Relaxed structures from a DFT study of W at the coincidence interface of Cu(111) with Ti-terminated TiN(111)

They can include metastable forms and reference structures, such as a clean host or a free molecule. Learned potentials proposed many of the starting structures, and made any amorphous part.

A periodic cell (Cu83N27Ti36W), relaxed in r2SCAN with the first 30 atoms held:
147
Lattice="7.5849 4.3791 0 -7.5849 4.3791 0 0 0 24.2582" pbc="T T T"
N 0.834 1.48 19.421
N -1.695 2.94 19.379
N 3.362 2.94 19.379
N -4.223 4.399 19.422
N 0.834 4.399 19.422
N 5.89 4.399 19.422
N -1.695 5.859 19.421
N 3.362 5.859 19.421
N 0.834 7.319 19.379
Ti -2.522 1.507 20.564
Ti 2.535 1.507 20.564
Ti -0.041 2.94 20.564
Ti 5.016 2.94 20.564
Ti -2.522 4.372 20.564
Ti 2.535 4.372 20.564
Ti 0.006 5.886 20.564
Ti 2.488 7.319 20.564
Ti 0.006 8.751 20.564
Cu -0.501 0.865 22.843
Cu -4.088 2.943 22.843
Cu -1.695 2.94 22.771
Cu 0.969 2.943 22.843
Cu 3.362 2.94 22.771
Cu -5.552 5.01 22.843
Cu -0.495 5.01 22.843
Cu 4.561 5.01 22.843
Cu -3.029 5.244 22.843
Cu 2.027 5.244 22.843
Cu -1.56 7.322 22.843
Cu 0.834 7.319 22.771
Cu -2.931 2.187 0.648
Cu -0.418 2.24 0.649
Cu 2.124 2.186 0.648
Cu -1.72 4.39 0.649
Cu 3.336 4.392 0.65
Cu -2.944 6.618 0.649
Cu -0.404 6.567 0.65
Cu -6.776 4.391 0.651
Cu -4.218 4.4 0.653
Cu 0.839 4.399 0.653
Cu 5.894 4.399 0.653
Cu 2.111 6.618 0.65
Cu -1.681 1.478 2.709
Cu 0.84 1.479 2.702
Cu -5.481 3.673 2.712
Cu -2.956 3.664 2.71
Cu -0.424 3.674 2.71
Cu 2.103 3.663 2.711
Cu 4.631 3.673 2.71
Cu -4.209 5.86 2.709
Cu -1.686 5.855 2.702
Cu 0.847 5.858 2.712
Cu 3.372 5.859 2.703
Cu -0.426 8.043 2.712
Cu -0.418 0.748 4.769
Cu -4.211 2.94 4.771
Cu -1.682 2.94 4.758
Cu 0.846 2.939 4.767
Cu 3.374 2.94 4.772
Cu -5.478 5.134 4.762
Cu -2.947 5.129 4.766
Cu -0.417 5.129 4.769
Cu 2.116 5.13 4.763
Cu 4.64 5.129 4.767
Cu -1.685 7.312 4.763
Cu 0.846 7.319 4.772
Cu -2.94 2.213 6.82
Cu -0.416 2.21 6.819
Cu 2.11 2.22 6.833
Cu -6.734 4.404 6.829
Cu -4.217 4.407 6.823
Cu -1.676 4.397 6.819
Cu 0.864 4.406 6.821
Cu 3.39 4.4 6.834
Cu 5.908 4.385 6.822
Cu -2.945 6.58 6.834
Cu -0.416 6.586 6.829
Cu 2.119 6.587 6.829
Cu -1.688 1.464 8.862
Cu 0.847 1.488 8.888
Cu 4.657 3.627 8.899
Cu -5.475 3.653 8.89
Cu -2.945 3.691 8.864
Cu -0.388 3.664 8.861
Cu 2.149 3.699 8.9
Cu -1.673 5.848 8.89
Cu -4.242 5.873 8.898
Cu 0.847 5.876 8.889
Cu 3.395 5.865 8.89
Cu -0.392 8.048 8.89
Cu -0.442 0.78 10.946
Cu -0.403 5.078 10.945
Cu 0.995 2.948 10.964
Cu -4.156 2.966 10.955
Cu -5.539 5.044 10.962
Cu 4.59 5.003 10.956
Cu 2.093 5.244 10.966
Cu -3.006 5.25 10.957
Cu -1.559 7.294 10.971
W -1.673 2.94 11.061
Cu 3.383 2.94 11.062
Cu 0.855 7.319 11.072
Ti -2.517 1.52 13.251
Ti 2.54 1.51 13.27
Ti -0.054 2.931 13.252
Ti 5.013 2.937 13.271
Ti -2.508 4.359 13.25
Ti 2.538 4.362 13.27
Ti 0.005 5.885 13.264
Ti 2.491 7.312 13.264
Ti 0.009 8.748 13.264
N -0.849 1.47 14.432
N -3.387 2.939 14.433
N 1.676 2.936 14.426
N -5.902 4.405 14.419
N -0.846 4.402 14.432
N 4.207 4.399 14.424
N 1.681 5.847 14.421
N -3.378 5.855 14.424
N -0.861 7.317 14.422
Ti 0.839 1.479 15.642
Ti -4.223 4.403 15.641
Ti 0.839 4.396 15.641
Ti 5.888 4.394 15.642
Ti -1.697 5.86 15.643
Ti 3.362 5.853 15.642
Ti 0.835 7.317 15.65
Ti -1.693 2.938 15.66
Ti 3.364 2.938 15.654
N -0.009 0.019 16.913
N -2.538 1.477 16.917
N 2.519 1.478 16.918
N -5.065 2.938 16.913
N -0.007 2.938 16.917
N 5.049 2.938 16.919
N -2.538 4.399 16.917
N 2.519 4.399 16.918
N -0.008 5.857 16.913
Ti -0.85 1.475 18.186
Ti -3.386 2.939 18.185
Ti 1.671 2.939 18.186
Ti -5.906 4.403 18.186
Ti -0.849 4.403 18.186
Ti 4.207 4.403 18.186
Ti -3.378 5.853 18.187
Ti 1.678 5.854 18.186
Ti -0.857 7.318 18.186

A periodic cell (Cu83N27Ti36W), relaxed in r2SCAN with the first 30 atoms held:
147
Lattice="7.5849 4.3791 0 -7.5849 4.3791 0 0 0 24.2582" pbc="T T T"
N 0.834 1.48 19.421
N -1.695 2.94 19.379
N 3.362 2.94 19.379
N -4.223 4.399 19.422
N 0.834 4.399 19.422
N 5.89 4.399 19.422
N -1.695 5.859 19.421
N 3.362 5.859 19.421
N 0.834 7.319 19.379
Ti -2.522 1.507 20.564
Ti 2.535 1.507 20.564
Ti -0.041 2.94 20.564
Ti 5.016 2.94 20.564
Ti -2.522 4.372 20.564
Ti 2.535 4.372 20.564
Ti 0.006 5.886 20.564
Ti 2.488 7.319 20.564
Ti 0.006 8.751 20.564
Cu -0.501 0.865 22.843
Cu -4.088 2.943 22.843
Cu -1.695 2.94 22.771
Cu 0.969 2.943 22.843
Cu 3.362 2.94 22.771
Cu -5.552 5.01 22.843
Cu -0.495 5.01 22.843
Cu 4.561 5.01 22.843
Cu -3.029 5.244 22.843
Cu 2.027 5.244 22.843
Cu -1.56 7.322 22.843
Cu 0.834 7.319 22.771
Cu -2.952 2.186 0.65
Cu 2.104 2.188 0.65
Cu -6.796 4.392 0.648
Cu -1.739 4.391 0.649
Cu 3.317 4.392 0.649
Cu 2.091 6.621 0.649
Cu -0.436 2.24 0.651
Cu -4.236 4.4 0.656
Cu 0.819 4.399 0.653
Cu 5.876 4.4 0.653
Cu -2.965 6.619 0.65
Cu -0.423 6.568 0.653
Cu -1.716 1.481 2.711
Cu 0.807 1.479 2.706
Cu -5.517 3.675 2.712
Cu -2.991 3.664 2.714
Cu -0.461 3.675 2.711
Cu 2.068 3.666 2.712
Cu 4.596 3.675 2.712
Cu -4.247 5.861 2.709
Cu -1.722 5.858 2.706
Cu 0.812 5.858 2.71
Cu 3.333 5.86 2.704
Cu -0.463 8.046 2.713
Cu -0.469 0.751 4.77
Cu -4.267 2.941 4.776
Cu -1.734 2.943 4.769
Cu 0.793 2.941 4.764
Cu 3.323 2.942 4.768
Cu -5.524 5.131 4.77
Cu -3.004 5.131 4.764
Cu -0.469 5.132 4.77
Cu 2.06 5.13 4.769
Cu 4.588 5.135 4.765
Cu -1.736 7.32 4.774
Cu 0.791 7.316 4.763
Cu -3.009 2.221 6.83
Cu -0.481 2.212 6.826
Cu 2.045 2.216 6.825
Cu -6.795 4.392 6.815
Cu -4.276 4.403 6.846
Cu -1.748 4.408 6.816
Cu 0.783 4.4 6.831
Cu 3.322 4.404 6.821
Cu 5.844 4.408 6.836
Cu -3.02 6.589 6.831
Cu -0.485 6.592 6.836
Cu 2.038 6.581 6.83
Cu -1.78 1.504 8.899
Cu 0.76 1.454 8.867
Cu -5.541 3.626 8.893
Cu -2.999 3.702 8.899
Cu -0.505 3.663 8.876
Cu 2.071 3.701 8.879
Cu 4.582 3.658 8.889
Cu -4.324 5.873 8.906
Cu -1.78 5.869 8.884
Cu 0.736 5.857 8.91
Cu 3.31 5.869 8.874
Cu -0.468 8.06 8.885
Cu -0.591 0.812 10.963
Cu -4.158 2.95 10.955
W 0.867 2.955 11.018
Cu 3.367 2.965 11.045
Cu -5.615 4.993 10.962
Cu -0.624 5.078 10.969
Cu 4.493 5.058 10.965
Cu -3.118 5.234 10.986
Cu 2.01 5.28 10.963
Cu -1.65 7.326 10.95
Cu -1.759 2.946 11.082
Cu 0.763 7.313 11.061
Ti 2.518 1.53 13.243
Ti -2.511 1.494 13.264
Ti -5.079 2.936 13.26
Ti -0.025 2.933 13.33
Ti 5.029 2.933 13.259
Ti 2.517 4.349 13.25
Ti -7.559 4.383 13.258
Ti -2.51 4.379 13.267
Ti 0.027 5.869 13.256
N -0.847 1.448 14.439
N -3.38 2.936 14.416
N -5.892 4.409 14.41
N -0.845 4.423 14.438
N 4.217 4.4 14.413
N 1.692 5.846 14.414
N -3.368 5.852 14.414
N -0.851 7.315 14.405
N 1.681 2.937 14.476
Ti -4.218 4.401 15.631
Ti 5.897 4.391 15.64
Ti -1.687 5.862 15.642
Ti 3.367 5.854 15.633
Ti 0.843 7.317 15.64
Ti 0.839 1.464 15.655
Ti -1.696 2.937 15.657
Ti 3.379 2.937 15.652
Ti 0.839 4.41 15.654
N -0.006 0.015 16.918
N -2.534 1.476 16.914
N 2.526 1.477 16.916
N -5.06 2.938 16.91
N -0.007 2.938 16.921
N 5.05 2.938 16.918
N -2.534 4.399 16.914
N 2.525 4.398 16.916
N -0.005 5.861 16.917
Ti -0.849 1.474 18.189
Ti -3.385 2.939 18.183
Ti 1.673 2.939 18.186
Ti -5.904 4.401 18.186
Ti -0.848 4.403 18.189
Ti 4.208 4.404 18.187
Ti -3.377 5.852 18.186
Ti 1.68 5.855 18.186
Ti -0.856 7.318 18.183

A periodic cell (Cu83N27Ti36W), relaxed in r2SCAN with the first 30 atoms held:
147
Lattice="7.5849 4.3791 0 -7.5849 4.3791 0 0 0 24.2582" pbc="T T T"
N 0.834 1.48 19.421
N -1.695 2.94 19.379
N 3.362 2.94 19.379
N -4.223 4.399 19.422
N 0.834 4.399 19.422
N 5.89 4.399 19.422
N -1.695 5.859 19.421
N 3.362 5.859 19.421
N 0.834 7.319 19.379
Ti -2.522 1.507 20.564
Ti 2.535 1.507 20.564
Ti -0.041 2.94 20.564
Ti 5.016 2.94 20.564
Ti -2.522 4.372 20.564
Ti 2.535 4.372 20.564
Ti 0.006 5.886 20.564
Ti 2.488 7.319 20.564
Ti 0.006 8.751 20.564
Cu -0.501 0.865 22.843
Cu -4.088 2.943 22.843
Cu -1.695 2.94 22.771
Cu 0.969 2.943 22.843
Cu 3.362 2.94 22.771
Cu -5.552 5.01 22.843
Cu -0.495 5.01 22.843
Cu 4.561 5.01 22.843
Cu -3.029 5.244 22.843
Cu 2.027 5.244 22.843
Cu -1.56 7.322 22.843
Cu 0.834 7.319 22.771
Cu -0.42 2.24 0.65
Cu 2.124 2.188 0.65
Cu 2.109 6.619 0.65
Cu -2.933 2.188 0.65
Cu -6.778 4.39 0.651
Cu -4.222 4.401 0.653
Cu -1.721 4.391 0.652
Cu 0.836 4.397 0.653
Cu 3.335 4.391 0.651
Cu 5.896 4.401 0.653
Cu -2.949 6.619 0.652
Cu -0.405 6.568 0.651
Cu -1.685 1.483 2.715
Cu 0.839 1.479 2.698
Cu -5.485 3.672 2.714
Cu -2.963 3.668 2.708
Cu -0.429 3.674 2.715
Cu 2.101 3.665 2.715
Cu 4.635 3.678 2.708
Cu -4.213 5.86 2.715
Cu -1.69 5.857 2.709
Cu 0.844 5.853 2.707
Cu 3.367 5.858 2.708
Cu -0.428 8.043 2.716
Cu -0.422 0.752 4.765
Cu -4.22 2.941 4.777
Cu -1.699 2.95 4.763
Cu 0.842 2.94 4.763
Cu 3.383 2.949 4.761
Cu -5.479 5.13 4.762
Cu -2.955 5.133 4.776
Cu -0.421 5.126 4.776
Cu 2.108 5.125 4.777
Cu 4.639 5.135 4.776
Cu -1.683 7.322 4.777
Cu 0.842 7.305 4.762
Cu -2.959 2.222 6.837
Cu -0.437 2.22 6.81
Cu 2.125 2.222 6.809
Cu -6.739 4.379 6.81
Cu -4.218 4.403 6.843
Cu -1.69 4.407 6.835
Cu 0.846 4.395 6.843
Cu 3.388 4.405 6.837
Cu 5.906 4.405 6.845
Cu -2.94 6.593 6.835
Cu -0.421 6.583 6.835
Cu 2.106 6.574 6.836
Cu -1.74 1.492 8.912
W 0.845 1.481 8.913
Cu -5.455 3.614 8.909
Cu 4.644 3.643 8.909
Cu -2.929 3.69 8.91
Cu -0.435 3.682 8.904
Cu 2.145 3.715 8.911
Cu -4.194 5.868 8.905
Cu -1.683 5.861 8.904
Cu 0.819 5.867 8.909
Cu 3.374 5.859 8.9
Cu -0.42 8.031 8.907
Cu -0.523 0.848 11
Cu -4.067 2.921 10.988
Cu 0.981 2.985 11
Cu -5.498 4.985 10.995
Cu -0.481 5.036 10.98
Cu 4.553 5.011 10.984
Cu -2.991 5.234 10.982
Cu 2.055 5.264 10.986
Cu -1.57 7.311 10.985
Cu -1.669 2.949 11.067
Cu 3.372 2.923 11.068
Cu 0.831 7.327 11.069
Ti -2.519 1.506 13.27
Ti 2.534 1.512 13.267
Ti -0.043 2.931 13.268
Ti 5.015 2.94 13.263
Ti -2.522 4.364 13.263
Ti 2.537 4.367 13.27
Ti 0.013 5.884 13.263
Ti 2.489 7.315 13.271
Ti 0.015 8.745 13.268
N -0.846 1.465 14.43
N -3.39 2.938 14.424
N 1.664 2.939 14.43
N -5.898 4.408 14.429
N -0.846 4.404 14.42
N 4.213 4.407 14.423
N -3.375 5.849 14.42
N 1.683 5.846 14.424
N -0.859 7.317 14.421
Ti 0.836 1.478 15.645
Ti -1.694 2.939 15.649
Ti 3.364 2.939 15.649
Ti -4.219 4.398 15.641
Ti 0.834 4.399 15.641
Ti 5.891 4.396 15.641
Ti -1.693 5.857 15.64
Ti 3.363 5.857 15.643
Ti 0.835 7.316 15.649
N -0.008 0.018 16.916
N -2.536 1.478 16.916
N 2.52 1.479 16.916
N -5.065 2.939 16.916
N -0.009 2.939 16.916
N 5.049 2.938 16.915
N -2.536 4.398 16.915
N 2.519 4.398 16.916
N -0.009 5.858 16.915
Ti -0.849 1.474 18.186
Ti -3.386 2.939 18.187
Ti 1.671 2.939 18.186
Ti -5.906 4.403 18.186
Ti -0.849 4.404 18.186
Ti 4.207 4.404 18.186
Ti -3.378 5.853 18.185
Ti 1.679 5.853 18.187
Ti -0.857 7.318 18.186

A periodic cell (Cu83N27Ti36W), relaxed in r2SCAN with the first 30 atoms held:
147
Lattice="7.5849 4.3791 0 -7.5849 4.3791 0 0 0 24.2582" pbc="T T T"
N 0.834 1.48 19.421
N -1.695 2.94 19.379
N 3.362 2.94 19.379
N -4.223 4.399 19.422
N 0.834 4.399 19.422
N 5.89 4.399 19.422
N -1.695 5.859 19.421
N 3.362 5.859 19.421
N 0.834 7.319 19.379
Ti -2.522 1.507 20.564
Ti 2.535 1.507 20.564
Ti -0.041 2.94 20.564
Ti 5.016 2.94 20.564
Ti -2.522 4.372 20.564
Ti 2.535 4.372 20.564
Ti 0.006 5.886 20.564
Ti 2.488 7.319 20.564
Ti 0.006 8.751 20.564
Cu -0.501 0.865 22.843
Cu -4.088 2.943 22.843
Cu -1.695 2.94 22.771
Cu 0.969 2.943 22.843
Cu 3.362 2.94 22.771
Cu -5.552 5.01 22.843
Cu -0.495 5.01 22.843
Cu 4.561 5.01 22.843
Cu -3.029 5.244 22.843
Cu 2.027 5.244 22.843
Cu -1.56 7.322 22.843
Cu 0.834 7.319 22.771
Cu -2.951 2.194 0.649
Cu -0.438 2.244 0.649
Cu 2.101 2.193 0.65
Cu -6.798 4.397 0.648
Cu -1.742 4.397 0.649
Cu 3.315 4.397 0.649
Cu -2.967 6.624 0.648
Cu -0.425 6.57 0.649
Cu 2.089 6.624 0.65
Cu -4.238 4.405 0.655
Cu 0.819 4.405 0.654
Cu 5.874 4.406 0.654
Cu -1.721 1.489 2.714
Cu 0.802 1.487 2.705
Cu -5.522 3.685 2.713
Cu -2.995 3.676 2.714
Cu -0.465 3.684 2.704
Cu 2.063 3.676 2.712
Cu 4.591 3.684 2.712
Cu -4.254 5.873 2.706
Cu -1.729 5.868 2.705
Cu 0.808 5.869 2.712
Cu 3.335 5.872 2.699
Cu -0.466 8.049 2.705
Cu -0.475 0.752 4.762
Cu -4.268 2.958 4.774
Cu -1.741 2.956 4.763
Cu 0.786 2.955 4.761
Cu 3.312 2.96 4.773
Cu -5.535 5.149 4.773
Cu -0.478 5.146 4.76
Cu 4.584 5.149 4.771
Cu -3.016 5.151 4.761
Cu 2.064 5.151 4.76
Cu -1.743 7.331 4.772
Cu 0.787 7.329 4.771
Cu -3.022 2.238 6.835
Cu -0.493 2.206 6.81
Cu 2.029 2.24 6.833
Cu -6.806 4.407 6.828
Cu -4.295 4.429 6.839
Cu -1.767 4.427 6.809
Cu 0.791 4.434 6.81
Cu 3.316 4.427 6.831
Cu 5.828 4.409 6.836
Cu -3.034 6.61 6.831
Cu -0.498 6.61 6.831
Cu 2.041 6.613 6.832
Cu -1.82 1.483 8.903
Cu 0.775 1.459 8.895
Cu -5.555 3.666 8.91
Cu -3.048 3.714 8.9
W -0.49 3.676 8.917
Cu 2.077 3.715 8.906
Cu 4.555 3.672 8.903
Cu -4.331 5.892 8.907
Cu -1.796 5.91 8.894
Cu 0.736 5.926 8.907
Cu 3.274 5.877 8.899
Cu -0.483 8.098 8.9
Cu -0.58 0.877 10.99
Cu -4.181 2.946 10.961
Cu 0.903 2.934 10.98
Cu -5.645 5.026 10.996
Cu -0.66 5.112 11.015
Cu 4.449 5.057 10.988
Cu -3.131 5.241 10.986
Cu 1.915 5.233 10.99
Cu -1.665 7.376 10.953
Cu -1.775 2.96 11.074
Cu 3.302 2.958 11.069
Cu 0.749 7.329 11.073
Ti -2.511 1.494 13.279
Ti 2.547 1.503 13.271
Ti -0.039 2.933 13.256
Ti 5.023 2.927 13.261
Ti -7.565 4.369 13.265
Ti -2.506 4.37 13.262
Ti 2.55 4.37 13.269
Ti 0.03 5.879 13.291
Ti 2.494 7.31 13.261
N -0.837 1.466 14.426
N -3.382 2.934 14.423
N 1.674 2.935 14.424
N -5.893 4.404 14.422
N -0.836 4.404 14.427
N 4.22 4.4 14.427
N -3.364 5.843 14.426
N 1.698 5.845 14.435
N -0.853 7.313 14.422
Ti 0.841 1.474 15.642
Ti -1.684 2.939 15.648
Ti -4.216 4.396 15.641
Ti 0.842 4.393 15.645
Ti 5.898 4.394 15.644
Ti -1.686 5.853 15.645
Ti 3.37 5.853 15.647
Ti 3.373 2.937 15.65
Ti 0.843 7.318 15.653
N -0.004 0.018 16.916
N -2.531 1.477 16.916
N 2.524 1.477 16.915
N -5.06 2.938 16.916
N -0.005 2.937 16.916
N 5.052 2.937 16.916
N -2.533 4.396 16.916
N 2.525 4.396 16.917
N -0.003 5.857 16.917
Ti -0.848 1.475 18.186
Ti -3.383 2.939 18.186
Ti 1.674 2.938 18.185
Ti -5.904 4.402 18.187
Ti -0.848 4.402 18.187
Ti 4.209 4.401 18.188
Ti -3.376 5.853 18.187
Ti 1.68 5.854 18.187
Ti -0.855 7.318 18.186

A periodic cell (Cu84N27Ti36W), relaxed in r2SCAN with the first 30 atoms held:
148
Lattice="7.5849 4.3791 0 -7.5849 4.3791 0 0 0 24.2582" pbc="T T T"
N 0.834 1.48 19.421
N -1.695 2.94 19.379
N 3.362 2.94 19.379
N -4.223 4.399 19.422
N 0.834 4.399 19.422
N 5.89 4.399 19.422
N -1.695 5.859 19.421
N 3.362 5.859 19.421
N 0.834 7.319 19.379
Ti -2.522 1.507 20.564
Ti 2.535 1.507 20.564
Ti -0.041 2.94 20.564
Ti 5.016 2.94 20.564
Ti -2.522 4.372 20.564
Ti 2.535 4.372 20.564
Ti 0.006 5.886 20.564
Ti 2.488 7.319 20.564
Ti 0.006 8.751 20.564
Cu -0.501 0.865 22.843
Cu -4.088 2.943 22.843
Cu -1.695 2.94 22.771
Cu 0.969 2.943 22.843
Cu 3.362 2.94 22.771
Cu -5.552 5.01 22.843
Cu -0.495 5.01 22.843
Cu 4.561 5.01 22.843
Cu -3.029 5.244 22.843
Cu 2.027 5.244 22.843
Cu -1.56 7.322 22.843
Cu 0.834 7.319 22.771
Cu -2.941 2.192 0.636
Cu -0.429 2.245 0.63
Cu 2.113 2.189 0.632
Cu -6.79 4.392 0.636
Cu -4.231 4.404 0.636
Cu -1.733 4.396 0.634
Cu 0.829 4.404 0.638
Cu 3.326 4.396 0.633
Cu 5.885 4.403 0.638
Cu -2.957 6.625 0.635
Cu -0.414 6.568 0.635
Cu 2.1 6.623 0.634
Cu -1.7 1.487 2.684
Cu 0.819 1.482 2.671
Cu -5.502 3.677 2.683
Cu -2.98 3.678 2.681
Cu -0.446 3.681 2.674
Cu 2.084 3.671 2.677
Cu 4.614 3.686 2.686
Cu -4.233 5.868 2.68
Cu -1.71 5.867 2.678
Cu 0.827 5.865 2.685
Cu 3.353 5.866 2.677
Cu -0.448 8.046 2.687
Cu -0.448 0.749 4.728
Cu 0.816 2.947 4.707
Cu -4.239 2.951 4.733
Cu -1.723 2.958 4.709
Cu 3.35 2.956 4.72
Cu -5.507 5.132 4.72
Cu -2.987 5.149 4.732
Cu -0.454 5.139 4.721
Cu 2.09 5.139 4.722
Cu 4.616 5.147 4.741
Cu -1.717 7.329 4.741
Cu 0.817 7.322 4.73
Cu -0.479 2.232 6.719
Cu 2.09 2.216 6.734
Cu 0.817 4.415 6.746
Cu -2.98 2.237 6.794
Cu -6.764 4.4 6.779
Cu -4.255 4.416 6.801
Cu -1.748 4.427 6.756
Cu 3.362 4.406 6.773
Cu 5.874 4.41 6.813
Cu -2.994 6.604 6.803
Cu -0.452 6.61 6.775
Cu 2.094 6.606 6.775
Cu 0.762 1.575 8.7
Cu -0.52 3.729 8.725
Cu 2.088 3.643 8.757
Cu 3.349 5.809 8.815
Cu -1.698 5.891 8.806
Cu 0.846 5.887 8.777
Cu -1.765 1.515 8.85
Cu 4.633 3.618 8.883
Cu -5.489 3.675 8.898
Cu -3.024 3.69 8.874
Cu -4.27 5.842 8.905
Cu -0.387 8.12 8.875
Cu 0.541 3.095 10.747
Cu 2.098 4.871 10.824
Cu -0.32 5.317 10.81
W 1.071 0.691 11.022
Cu -1.831 3.568 11.01
Cu 1.386 7.032 11.049
Cu 2.836 2.572 11.059
Cu -4.2 4.369 11.086
Cu -2.588 6.024 11.073
Cu 3.856 6.5 11.097
Cu -1.253 1.332 11.165
Cu 4.464 4.243 11.183
Cu -0.919 7.671 11.164
Ti -0.007 2.901 13.227
Ti -0.007 5.877 13.246
Ti 0.018 0.025 13.314
Ti -2.544 1.484 13.325
Ti 5.047 2.931 13.329
Ti -5.054 2.958 13.3
Ti -2.542 4.405 13.288
Ti 2.555 4.396 13.256
Ti -5.071 5.816 13.283
N 1.676 2.936 14.406
N -0.841 4.396 14.403
N 1.682 5.855 14.413
N -0.848 1.487 14.455
N -3.373 2.948 14.454
N -5.899 4.393 14.488
N 4.205 4.397 14.461
N -3.371 5.848 14.457
N -0.849 7.298 14.453
Ti 0.838 4.396 15.626
Ti 0.835 1.489 15.661
Ti -1.684 2.944 15.657
Ti 3.36 2.935 15.657
Ti -4.208 4.398 15.678
Ti 5.897 4.394 15.665
Ti -1.684 5.852 15.657
Ti 3.362 5.855 15.66
Ti 0.831 7.301 15.668
N -0.005 0.017 16.927
N -2.533 1.481 16.925
N 2.521 1.481 16.93
N -5.065 2.936 16.929
N -0.004 2.943 16.921
N 5.049 2.934 16.926
N -2.532 4.396 16.931
N 2.517 4.396 16.917
N -0.003 5.851 16.923
Ti -0.849 1.475 18.193
Ti -3.384 2.937 18.195
Ti 1.672 2.94 18.19
Ti -5.906 4.402 18.193
Ti -0.847 4.403 18.186
Ti 4.207 4.402 18.19
Ti -3.377 5.854 18.196
Ti 1.679 5.851 18.191
Ti -0.856 7.316 18.194

A periodic cell (Cu84N27Ti36W), relaxed in r2SCAN with the first 30 atoms held:
148
Lattice="7.5849 4.3791 0 -7.5849 4.3791 0 0 0 24.2582" pbc="T T T"
N 0.834 1.48 19.421
N -1.695 2.94 19.379
N 3.362 2.94 19.379
N -4.223 4.399 19.422
N 0.834 4.399 19.422
N 5.89 4.399 19.422
N -1.695 5.859 19.421
N 3.362 5.859 19.421
N 0.834 7.319 19.379
Ti -2.522 1.507 20.564
Ti 2.535 1.507 20.564
Ti -0.041 2.94 20.564
Ti 5.016 2.94 20.564
Ti -2.522 4.372 20.564
Ti 2.535 4.372 20.564
Ti 0.006 5.886 20.564
Ti 2.488 7.319 20.564
Ti 0.006 8.751 20.564
Cu -0.501 0.865 22.843
Cu -4.088 2.943 22.843
Cu -1.695 2.94 22.771
Cu 0.969 2.943 22.843
Cu 3.362 2.94 22.771
Cu -5.552 5.01 22.843
Cu -0.495 5.01 22.843
Cu 4.561 5.01 22.843
Cu -3.029 5.244 22.843
Cu 2.027 5.244 22.843
Cu -1.56 7.322 22.843
Cu 0.834 7.319 22.771
Cu -2.937 2.176 0.634
Cu -0.421 2.234 0.635
Cu 2.12 2.175 0.631
Cu -6.783 4.38 0.634
Cu -4.223 4.388 0.639
Cu -1.728 4.383 0.634
Cu 0.833 4.391 0.637
Cu 3.331 4.381 0.633
Cu 5.891 4.391 0.639
Cu -2.95 6.61 0.634
Cu -0.409 6.557 0.636
Cu 2.106 6.609 0.637
Cu -1.687 1.467 2.682
Cu 0.832 1.46 2.673
Cu -2.964 3.645 2.685
Cu 2.093 3.646 2.676
Cu -5.492 3.652 2.684
Cu -0.438 3.665 2.681
Cu 4.626 3.656 2.679
Cu -4.218 5.837 2.677
Cu -1.696 5.843 2.682
Cu 0.835 5.842 2.686
Cu 3.362 5.839 2.676
Cu -0.435 8.029 2.688
Cu -0.43 0.73 4.737
Cu -4.225 2.907 4.727
Cu -1.692 2.922 4.73
Cu 0.824 2.919 4.709
Cu 3.362 2.908 4.708
Cu -5.49 5.095 4.719
Cu -2.959 5.099 4.729
Cu -0.436 5.111 4.743
Cu 2.095 5.102 4.724
Cu 4.633 5.101 4.719
Cu -1.692 7.296 4.734
Cu 0.827 7.293 4.734
Cu 2.077 2.176 6.723
Cu 3.372 4.351 6.742
Cu -2.942 2.183 6.754
Cu -0.418 2.186 6.785
Cu -6.749 4.366 6.791
Cu -4.225 4.365 6.771
Cu -1.693 4.369 6.805
Cu 0.821 4.365 6.771
Cu 5.911 4.366 6.789
Cu -2.948 6.558 6.76
Cu -0.434 6.561 6.81
Cu 2.084 6.56 6.771
Cu 3.376 5.802 8.718
Cu -4.27 5.911 8.741
Cu -1.664 1.449 8.802
Cu -5.481 3.628 8.848
Cu -3.001 3.647 8.836
Cu 2.086 3.609 8.757
Cu 4.683 3.646 8.817
Cu 0.81 5.751 8.828
Cu 0.838 1.426 8.868
Cu -0.463 3.581 8.881
Cu -1.735 5.812 8.87
Cu -0.365 7.99 8.884
Cu -4.43 2.66 10.849
Cu 2.331 4.87 10.765
Cu 4.7 5.316 10.802
Cu -0.49 1.626 11.047
Cu 1.714 2.488 11
W -3.901 5.02 11.03
Cu 3.977 3.092 11.057
Cu -2.06 3.295 11.067
Cu 6.378 3.738 11.138
Cu 0.124 4.263 11.122
Cu -6.292 4.474 11.061
Cu 0.74 6.649 11.071
Cu -1.6 5.84 11.255
Ti -2.507 1.488 13.238
Ti 2.511 4.383 13.232
Ti -0.009 0.016 13.303
Ti 2.539 1.475 13.275
Ti -0.012 2.94 13.299
Ti 5.053 2.918 13.322
Ti -5.074 2.978 13.253
Ti -2.552 4.426 13.309
Ti -0.01 5.853 13.333
N -0.854 1.48 14.442
N -3.388 2.934 14.418
N 1.676 2.955 14.434
N -5.907 4.399 14.449
N 4.204 4.407 14.406
N 1.692 5.858 14.418
N -0.841 4.398 14.464
N -3.383 5.861 14.487
N -0.845 7.317 14.464
Ti 3.365 5.855 15.631
Ti 0.839 1.485 15.651
Ti -1.697 2.939 15.656
Ti 3.355 2.954 15.661
Ti -4.227 4.394 15.664
Ti 0.845 4.399 15.657
Ti 5.889 4.404 15.655
Ti -1.686 5.858 15.685
Ti 0.841 7.318 15.668
N -0.007 0.022 16.922
N -2.54 1.482 16.919
N 2.52 1.483 16.925
N -5.062 2.935 16.924
N -0.009 2.941 16.924
N 5.045 2.943 16.928
N -2.537 4.395 16.931
N 2.524 4.403 16.923
N -0.004 5.86 16.932
Ti -0.85 1.476 18.189
Ti -3.386 2.938 18.19
Ti 1.672 2.94 18.191
Ti -5.907 4.404 18.191
Ti -0.849 4.403 18.195
Ti 4.207 4.405 18.189
Ti -3.379 5.855 18.193
Ti 1.681 5.853 18.189
Ti -0.856 7.32 18.196
